Computed values

compound & symmetry & method & result \\
\hline
SnLaCa2O & P4/mmm, #123 & DFT (r2SCAN) & permittivity at 633 nm (ε1) 10; permittivity at 633 nm (ε2) 7.5 \\
Zn2MgY3 & P4/mmm, #123 & DFT (r2SCAN) & reflectance (450 nm) 48 %; reflectance (550 nm) 53 %; reflectance (633 nm) 54 %; reflectance (650 nm) 55 % \\